DFT results

At the DFT (PBEsol) level, Na8CdSb3 (P-6) (far pair) shows a minimum Cd–Cd separation of 5.282 Å.